Calculated properties

[r2SCAN+rVV10] bare Ge(100), with buckled dimers (p(2×2)), surface Ge atom (bonded to 3 Ge, and to S of the adsorbate; 0.7 Å below the adsorbate-free surface's top heavy atom) beside intact adsorbed H2S, coverage 0.78 per nm²: shortest bond length Ge-Ge = 2.46 Å, longest bond length Ge-Ge = 2.58 Å, bond length Ge-S (to the adsorbate) = 2.54 Å